Within hybrid DFT (HSE06), ordered Si₀.₅Ge₀.₅ (P3m1) (under an applied pressure of 1 GPa) is found to have a calculated energy gap of 1.06 eV. Experiment gives Si0.5Ge0.5 (alloy, amorphous) an optical gap of 1.45 eV (film, hydrogenated a-Si,Ge:H, about 50 at.% Ge, glow discharge, Tauc plot).
Li₂BiPF₁₂ (P1̄) was studied in DFT-PBEsol, where its G_VRH equals 15.91 GPa, its polycrystalline Young's modulus (Hill) equals 38.37 GPa, its Poisson's ratio (Hill) equals 0.206, its longitudinal sound speed in the polycrystalline material equals 3.229 km/s and its transverse acoustic velocity v_T in polycrystalline form equals 1.965 km/s.
Within DFT (LDA), matlockite-type SrFCl (P4/nmm) (+3% strain applied along the [100] axis) is found to have a calculated E_g^dir of 5.609 eV.
Within PET-OMat-S (machine-learned potential), CdMg₃SeTe₃ (P4/mmm) (remark: without LO-TO splitting) is found to have a highest Γ-point phonon frequency of 181 cm^-1.
NbS₂ (P6₃/mmc) was studied in r²SCAN+rVV10, where its electronic density of states near the Fermi level (within about 0.2 eV) equals 0.856 states/eV per atom.
Cu₂AuIn (F4̄3m) (under an applied pressure of 4 GPa) was studied in DFT-PBE, where its electronic density of states near the Fermi level (within about 0.2 eV) equals 0.258 states/eV per atom and its mean Fermi velocity ⟨v_F⟩ equals 12.97 10⁵ m/s.
Li2SrSnS4 (I-42m) was studied in DFT-PBEsol, where its lowest Γ-point phonon frequency excluding acoustic modes (imaginary reported as negative) equals 96.19 cm^-1, its average ε_∞ equals 5.373, its direction-averaged n(0) equals 2.318 and its Δn (n_e − n_o) equals -0.042.
Within revPBE, ordered Hf₀.₅Ti₀.₅O₂ (I4̄m2) ((001) plane strained biaxially by -0.8%) is found to have an E_strain of 1.469 meV/atom and a mean in-plane normal stress in the tension-positive convention of -2.060 GPa.